{"formula": "wurtzite AlN", "sg": "P63mc", "case": "Hf on Al's site next to interstitial N, charge +1, spin 1/2, about C1 symmetry, nucleus: N with 1 N at 1.34 Å, 2 Al at 1.86 to 1.93 Å and 1 Hf at 2.14 Å, part of the defect, 1.34 Å from the atom with the most spin", "xc": "HSE06", "isotropic ¹⁴N hfcc [MHz]": 7.64, "¹⁴N anisotropic hyperfine constant b (A∥ = a + 2b) [MHz]": 15.9, "¹⁴N nuclear quadrupole coupling constant [MHz]": -3.27, "quadrupolar asymmetry parameter ηQ": 0.88, "spin density integrated over the atom's Voronoi cell [electrons]": 0.271, "net s-electron spin within the atom's projector augmented-wave sphere [electrons]": 0.006}
{"formula": "GaN", "case": "Be-Zn pair (Be_Ga–Zn_Ga), charge -1, spin 1/2, about C1 symmetry, nucleus: N with 1 Be at 1.81 Å, 2 Ga at 1.95 to 1.96 Å and 1 Zn at 2.30 Å, with the most spin", "xc": "HSE06", "isotropic ¹⁴N hfcc [MHz]": 21.8, "¹⁴N anisotropic hyperfine constant b (A∥ = a + 2b) [MHz]": 32.0, "¹⁴N nuclear quadrupole coupling constant [MHz]": 4.79, "quadrupolar asymmetry parameter ηQ": 0.25, "spin density integrated over the atom's Voronoi cell [electrons]": 0.688, "net s-electron spin within the atom's projector augmented-wave sphere [electrons]": 0.017}
{"formula": "hexagonal BN", "case": "N-O pair (N_B–O_N), at the measured lattice, charge 0, spin 1/2, about Cs symmetry, nucleus: N with 1 N at 1.39 Å and 2 B at 1.44 to 1.48 Å, 1.39 Å from the atom with the most spin, mean of 2 alike", "xc": "r2SCAN on HSE06 geometries", "remark": "in a test radical the isotropic part was over 25% off the all-electron value", "isotropic ¹⁴N hfcc [MHz]": 0.76, "¹⁴N anisotropic hyperfine constant b (A∥ = a + 2b) [MHz]": 3.26}